DFT results

When Pt substituting for Au (site 4 of 5) in MgAu14Al in P4/mmm (1 in 28) is calculated with r²SCAN+SOC, the near-Fermi-level density of states (DOS, window half-width ≈ 0.4 eV) is 0.321 states/eV per atom. We ran DFT (PBEsol) on Ti substituting for Ta in TaRhSi in Pnma (1 in 8) (remark: doubtful: the average over energy may be far from the value at the Fermi level itself, and can even change the other way) and found that its near-Fermi-level density of states (DOS, window half-width ≈ 0.4 eV) is 0.416 states/eV per atom. We ran DFT (PBEsol) on ZrNbW4 in No. 216 and found that its near-Fermi-level density of states (DOS, window half-width ≈ 0.4 eV) is 0.621 states/eV per atom. We ran HSE06 hybrid DFT on Sb substituting for Si in CaCu6Si2 in P4/mmm (1 in 8) and found that its near-Fermi-level density of states (DOS, window half-width ≈ 0.4 eV) is 0.230 states/eV per atom. We ran HSE06 hybrid DFT on a Pb dopant on a Ti site in Ti2Te in No. 139 (1 out of 18) and found that its near-Fermi-level density of states (DOS, window half-width ≈ 0.4 eV) is 0.585 states/eV per atom. When the neutral Hf vacancy (site 1 of 3) in Hf5CuZn4 in No. 123 (40-atom simulation cell) is calculated with optB88-vdW, the near-Fermi-level density of states (DOS, window half-width ≈ 0.4 eV) is 0.818 states/eV per atom. We ran SCAN+rVV10 on the neutral Pd vacancy (site 1 of 3) in Yb3Pd4 in No. 148 (28-atom simulation cell) and found that its near-Fermi-level density of states (DOS, window half-width ≈ 0.4 eV) is 0.367 states/eV per atom. We ran DFT-LDA on Ir2ZnAl in No. 123 and found that its near-Fermi-level density of states (DOS, window half-width ≈ 0.4 eV) is 0.308 states/eV per atom. When an Au dopant on an Ir site in B2 IrAl (1 out of 16) is calculated with r²SCAN-L, the near-Fermi-level density of states (DOS, window half-width ≈ 0.4 eV) is 0.374 states/eV per atom. We ran r2SCAN meta-GGA on the neutral Hf vacancy (site 2 of 2) in Hf3TiC4 in No. 47 (32-atom simulation cell) and found that its near-Fermi-level density of states (DOS, window half-width ≈ 0.4 eV) is 0.230 states/eV per atom. When I substituting for S in HfSnS2Te2 in P-3m1 (1 in 8) is calculated with optB88-vdW, the near-Fermi-level density of states (DOS, window half-width ≈ 0.4 eV) is 0.313 states/eV per atom. We ran r²SCAN+rVV10 on Ni4CuAg2 in No. 63 and found that its near-Fermi-level density of states (DOS, window half-width ≈ 0.4 eV) is 0.860 states/eV per atom, its spin polarization near EF is -66.44 % and its largest on-site spin moment is 0.742 μ_B. We ran N12 on a N dopant on a C site in Sn2Si7C in No. 160 (1 out of 4) and found that its near-Fermi-level density of states (DOS, window half-width ≈ 0.4 eV) is 0.136 states/eV per atom. When the neutral Pd vacancy (4-fold site) in La2Pd3TiGe4 in No. 115 (30-atom simulation cell) is calculated with r²SCAN+rVV10, the near-Fermi-level density of states (DOS, window half-width ≈ 0.4 eV) is 0.479 states/eV per atom. We ran r2SCAN meta-GGA on a Co dopant on a Si site in ZrNi2Si2 in No. 139 (1 out of 10) and found that its near-Fermi-level density of states (DOS, window half-width ≈ 0.4 eV) is 0.637 states/eV per atom. When a Pb dopant on an In site (site 2 of 3) in Cu4In3Sn in No. 25 (1 out of 12) is calculated with r2SCAN meta-GGA, the near-Fermi-level density of states (DOS, window half-width ≈ 0.4 eV) is 0.306 states/eV per atom.